We ran r²SCAN+rVV10 on YAP (yttrium monoaluminate) and found that its lattice contribution to the thermal conductivity at room temperature, maximized over direction (Boltzmann equation, r2SCAN functional) is 13.01 W/(m·K) and its isotope effect P = κ_pure/κ_nat − 1 on the lattice thermal conductivity at room temperature in vdW-corrected r2SCAN is 0.27 %. When ZnAlPSe in R3m is calculated with r2SCAN, the lattice contribution to the thermal conductivity at room temperature, maximized over direction (Boltzmann equation, r2SCAN functional) is 26.86 W/(m·K) and the r2SCAN isotope effect P = (κ_pure − κ_nat)/κ_nat on the lattice thermal conductivity at room temperature is 5.55 %. When chalcopyrite copper aluminum sulfide is calculated with r2SCAN, the lattice contribution to the thermal conductivity at room temperature, maximized over direction (Boltzmann equation, r2SCAN functional) is 7.10 W/(m·K). We ran r2SCAN on trigonal CaCd₂As₂ in P-3m1, No. 164 and found that its lattice contribution to the thermal conductivity at room temperature, maximized over direction (Boltzmann equation, r2SCAN functional) is 2.54 W/(m·K) and its r2SCAN isotope effect P = (κ_pure − κ_nat)/κ_nat on the lattice thermal conductivity at room temperature is 0.57 %. We ran r²SCAN+rVV10 on Cu3TaTeSe2S in Cm and found that its lattice contribution to the thermal conductivity at room temperature, maximized over direction (Boltzmann equation, r2SCAN functional) is 5.40 W/(m·K). When rhombohedral Bi₃SbTe₆ in R-3m, No. 166 is calculated with r²SCAN+rVV10, the lattice contribution to the thermal conductivity at room temperature, maximized over direction (Boltzmann equation, r2SCAN functional) is 1.57 W/(m·K). We ran r²SCAN+rVV10 on In4SbP3 in P-43m and found that its lattice contribution to the thermal conductivity at room temperature, maximized over direction (Boltzmann equation, r2SCAN functional) is 18.62 W/(m·K). We ran r2SCAN on tetragonal LiCaAl₃N₄ in I4₁/a, No. 88 and found that its lattice contribution to the thermal conductivity at room temperature, maximized over direction (Boltzmann equation, r2SCAN functional) is 4.94 W/(m·K). When chalcopyrite NaPN₂ is calculated with r2SCAN, the lattice contribution to the thermal conductivity at room temperature, maximized over direction (Boltzmann equation, r2SCAN functional) is 18.18 W/(m·K). When orthorhombic PbHg₂O₄ in Pbam, No. 55 (temperature: 300) is calculated with r2SCAN (remark: without scattering by electrons), the lattice contribution to the thermal conductivity at room temperature, maximized over direction (Boltzmann equation, r2SCAN functional) is 2.73 W/(m·K), the mean κ_lat at room temperature with no phonon–isotope scattering (r2SCAN phonon BTE) is 1.96 W/(m·K), the lattice thermal conductivity along the a axis at room temperature from the Boltzmann transport equation with r2SCAN is 1.56 W/(m·K), the κ_lat,b (300 K, BTE, r2SCAN) is 1.58 W/(m·K) and the phonon thermal conductivity along the c axis at room temperature from r2SCAN Boltzmann transport calculations is 2.73 W/(m·K). We ran r²SCAN+rVV10 on tetragonal In₂GeTe in I-42d, No. 122 and found that its lattice contribution to the thermal conductivity at room temperature, maximized over direction (Boltzmann equation, r2SCAN functional) is 5.65 W/(m·K). When orthorhombic LiVN₂ in Pna2₁, No. 33 is calculated with r2SCAN, the lattice contribution to the thermal conductivity at room temperature, maximized over direction (Boltzmann equation, r2SCAN functional) is 15.57 W/(m·K). When orthorhombic La₃InTe₆ in Cmc2₁, No. 36 is calculated with r²SCAN+rVV10, the lattice contribution to the thermal conductivity at room temperature, maximized over direction (Boltzmann equation, r2SCAN functional) is 1.62 W/(m·K). When chalcopyrite ZnSnP2 in I-42d is calculated with r²SCAN+rVV10, the lattice contribution to the thermal conductivity at room temperature, maximized over direction (Boltzmann equation, r2SCAN functional) is 41.02 W/(m·K) and the isotope effect P = κ_pure/κ_nat − 1 on the lattice thermal conductivity at room temperature in vdW-corrected r2SCAN is 15.1 %. When tetragonal AgGa₃As₂Se₂ in P-4m2, No. 115 is calculated with r²SCAN+rVV10, the lattice contribution to the thermal conductivity at room temperature, maximized over direction (Boltzmann equation, r2SCAN functional) is 2.81 W/(m·K). We ran r2SCAN on trigonal AlGeO₃ in P-31m, No. 162 and found that its lattice contribution to the thermal conductivity at room temperature, maximized over direction (Boltzmann equation, r2SCAN functional) is 50.53 W/(m·K).